compound & symmetry & system & theory & remark & formation energy E_f [eV] \\
\hline
palladium nickel phosphide (PdNiP) & P31m, no. 157 & neutral Ni-on-Pd antisite defect, supercell size: 27 atoms, reference: pure elements & DFT-PBE & doubtful: it includes the strain energy of another functional's geometry & -0.17 \\
Ga5InP2As4 & Pm, no. 6 & neutral Ga vacancy defect (site 3 of 5), supercell size: 24 atoms, reference: pure elements & DFT-PBEsol & doubtful & 3.24 \\
CoNi2Si6 & Immm & neutral Co-on-Ni antisite, 36-atom cell, from the pure elements & SevenNet-l3i5 (machine-learned potential) & - & -0.53 \\
BaTiSi3O9 & P-6c2 & neutral H interstitial, 28-atom cell, from the pure elements & PET-OMat-S (machine-learned potential) & - & 0.95 \\
smithsonite (ZnCO3) & - & neutral Zn vacancy defect, supercell size: 40 atoms, reference: pure elements & DFT-PBEsol & - & 5.39 \\
In2GaTe3 & P-3m1 & neutral Te-on-In antisite, 24-atom cell, from the pure elements & DFT-PBE & doubtful: it includes the strain energy of another functional's geometry & 0.98 \\
PbSb2O6-type SrSb2O6 & - & neutral interstitial Sb, supercell size: 27 atoms, reference: pure elements & DFT-PBE & - & 3.54 \\
ordered In0.25Ga0.75N & Amm2, no. 38 & neutral N vacancy defect (next to 3 Ga and 1 In), in-plane biaxial strain of -0.5%, (010) orientation (pseudocubic {110}), 32-atom simulation cell, elemental phases as reference & DFT-PBE & - & 2.29 \\
Al3PAs2 & I-4m2, no. 119 & neutral Al vacancy defect (next to 4 As), supercell size: 30 atoms, reference: pure elements & DFT-PBEsol & doubtful & 4.18 \\
ordered Sn0.5Si0.5O2 & Cmmm, no. 65 & neutral Si vacancy defect, in-plane biaxial strain of +2%, (001)-oriented ({001} in the tetragonal setting), supercell size 24 atoms, elemental reference states & DFT (LDA) & doubtful: it includes the strain energy of another functional's geometry & 13.82 \\
ordered HfS0.5SeTe0.5 & P3m1, no. 156 & neutral Se-on-Te antisite defect, supercell size: 24 atoms, reference: pure elements & PBE+D3(BJ) & - & -0.79 \\
ordered MgS0.5Se0.25Te0.25 & Cmmm, no. 65 & neutral Se vacancy defect, supercell size: 32 atoms, reference: pure elements & DFT-r2SCAN & doubtful: it includes the strain energy of another functional's geometry & 4.26 \\